Simulation summary

Sr3LuB3O9 (space group P63) / DFT-HSE06 / calculated least direct gap 5.51 eV / density 4.94 g/cm³